## hexagonal Rh3Nb in P6_3/mmc
rVV10 results
DOS within ~0.2 eV of EF: 0.726 states/eV per atom

## hexagonal GaHf4GeSi2 in P-6m2
OFR2 results
V/N: 19.4 Å³/atom